Simulation summary

We ran r²SCAN+rVV10 with HSE06 band edges on fcc Co(111) on top of cubic BaF2(111) (remark: this method failed a lab check: a barrier's change between two metals on one substrate) and found that its electron barrier is 3.01 eV and its hole barrier is 5.83 eV.
When PdCu on InGaP2(001) is calculated with r²SCAN with HSE06 band edges (remark: this method failed its lab check), the electron barrier is 0.87 eV and the hole barrier is 0.86 eV.